Simulation summary

Calculations on a (2 1 0)-oriented cubic La₃CTe surface (Pm-3m) with r²SCAN+rVV10 yield a surface energy σ of 0.74 J/m^2.